{"formula": "OSb3Sr5", "sg": "I4/mcm, tetragonal", "xc": "r2SCAN+rVV10", "occupation n_5s per Sb atom": 1.8, "mean energy of the filled antimony 5s states measured from the valence band edge [eV]": -8.51, "occupation n_5p per Sb atom": 4.8, "mean energy of the filled antimony 5p states measured from the valence band edge [eV]": -1.63, "occupation n_2p per O atom": 5.4, "mean energy of the filled oxygen 2p states measured from the valence band edge [eV]": -3.35}
{"formula": "Ga3In2Pd", "sg": "P6_3/mmc, hexagonal", "xc": "r²SCAN", "remark": "metallic, and in good metals electrons carry most of the heat", "bulk modulus divided by modulus of rigidity": 3.79, "speed of sound (longitudinal) [km/s]": 3.48, "vt [km/s]": 1.54, "vm [km/s]": 1.74, "Debye temperature TD [K]": 194, "minimum lattice thermal conductivity κ_min [W/mK]": 0.51}